Computed values

Within r²SCAN, RuCuZn2 (P4/mmm) is found to have an energy of the cheapest swap of two unlike atoms of 0.44 eV.